{"compound": "monoclinic PdGeTe4", "space_group": "P2/m", "method": "rev-vdW-DF2", "ρ_calc [g/cm³]": 7.35, "energy above the convex hull of competing phases [meV per atom]": 19, "electronic density of states at the Fermi level N(E_F) [per eV per atom]": 0.46}
{"compound": "As4Se5", "space_group": "P21", "method": "DD-RSH-CAM with spin-orbit coupling", "theoretical DD-RSH-CAM minimum direct gap minus fundamental gap [eV]": 0.00}
{"compound": "rhombohedral SnMn2MgO6", "space_group": "R3", "method": "r2SCAN, with HSE06's ε∞", "highest zone-centre vibrational frequency including the LO shift [cm^-1]": 637, "birefringence in the static limit": 0.135}
{"compound": "Ac3BiO7", "space_group": "Cmcm", "system": "temperature: 300, mass of: Ac, mass: 138.9", "method": "Boltzmann equation in r2SCAN, with Ac's mass set to 138.9", "wave-like tunneling fraction of the lattice thermal conductivity at 300 K from the Boltzmann transport equation in r2SCAN with the mass of one element altered [%]": 13.03, "relative weight of four-phonon processes in the scattering of heat-conducting phonons at 300 K after changing the mass of one atomic species (r2SCAN Boltzmann transport) [%]": 17.0, "mean free path Λ_50 at which the normalized cumulative κ_lat reaches 0.5 (r²SCAN BTE, one element's mass modified, T = 300 K) [nm]": 48.1, "lattice thermal conductivity along the a axis at 300 K from the Boltzmann transport equation in r2SCAN with the atomic mass of one element changed [W/mK]": 2.14, "κ_L along b at 300 K (r2SCAN, phonon BTE, modified mass for one element) [W/mK]": 3.42, "phonon thermal conductivity in the c direction at 300 K from the BTE with r2SCAN force constants and one element assigned a different mass [W/mK]": 4.50}
{"compound": "tetragonal InPd2La2", "space_group": "P4/mbm", "method": "r2SCAN with the coupling to phonons", "γ (r2SCAN) [mJ/(mol K²)]": 13.29}
{"compound": "Mg2ZrSn", "space_group": "P4/mmm", "method": "DFT (r2SCAN)", "B_0 [GPa]": 74}
{"compound": "cubic SnCd6O8", "space_group": "Fm-3m", "method": "DFT (r2SCAN)", "V/N [Å³/atom]": 14}
{"compound": "orthorhombic Ga3Ti10Sb3", "space_group": "Fmm2", "method": "DFT (PBEsol)", "V/N [Å³/atom]": 17}